First-principles data

crystal, symmetry, method, volume [Å³/atom]
Nb-Mo compound NbMo, "P4/nmm, tetragonal", PET-OMAD-S (machine-learned potential), 16.3
ordered Hf0.5Ti0.5Pd2Al, "P-6m2, hexagonal", PET-MAD-S 1.6 (machine-learned potential), 16.3